Simulation summary

HfZnCuAl [F-43m] by MACE-MPA-0 (machine-learned potential) => bulk modulus B 116 GPa